Computed values

formula & symmetry & system & method & lattice thermal conductivity κ$_L$ [W/mK] & phonon thermal conductivity of the isotopically pure crystal [W/mK] & lattice thermal conductivity of a polycrystal with 100 nm grains [W/mK] & lattice heat diffusivity [mm²/s] & C$_V$ [MJ/(m³ K)] & heat-capacity-weighted relative anharmonic linewidth (% of phonon frequency) \\
\hline
Mg$_4$B$_6$O$_{12}$S & I-43m & at 600 K & r²SCAN & 8.5 & 8.6 & 5.9 & 2.5 & 3.47 & 2.4 \\